Calculated properties

At the r²SCAN+rVV10 level, monoclinic In2Ga3Bi2 [C2/m, no. 12] shows a unscreened plasma energy of free electrons of 6.84 eV, a least unscreened plasma energy over polarisations of 5.72 eV, a lowest plasmon of 13.01 eV, a plasmonic quality −ε1/ε2 at 633 nm of 1.1, a sunlight absorbed by an opaque piece of 19 % and a daylight through a 10 nm film of 14 %. At the r2SCAN meta-GGA level, PdCu2Au3In3 [P-62m] shows a formation energy of -0.16 eV per atom. At the r2SCAN meta-GGA level, tetragonal Sr2Ag5Zn2 [P4/mmm, no. 123] shows an absorption of a small sphere in water (400 to 700 nm) of 25 μm²/μm³ and an absorption of a small sphere in water (700 to 1350 nm) of 3.6 μm²/μm³. At the r2SCAN meta-GGA level, MgPd3B [C2] shows a states at the Fermi level per eV per atom of its element (Pd 4d) of 0.14 and a states at the Fermi level per eV per atom of its element (B 2p) of 0.30. At the r2SCAN meta-GGA level, trigonal RbNiIO6 [P312, no. 149] shows a calculated least direct gap of 1.76 eV and a calculated band gap with spin-orbit coupling of 1.72 eV. According to r2SCAN meta-GGA, orthorhombic Ca6Zn5Sn [Immm, no. 71] has a states at the Fermi level of 0.51 per eV per atom. At the r2SCAN meta-GGA level, rhombohedral InGa2Ge [R-3m, no. 166] shows a field gradient Vzz (In) of -2.18 ×10²¹ V/m², a field gradient's asymmetry (In) of 0.00, a quadrupole coupling size (In) of 40.7 MHz, a highest NQR line (In) of 6.78 MHz, a field gradient Vzz (Ga) of 0.81 ×10²¹ V/m² and a field gradient's asymmetry (Ga) of 0.00. According to r2SCAN meta-GGA, monoclinic Mg8Cu2Al4Si7 [Pm, no. 6] has a volume of 17.7 Å³ per atom.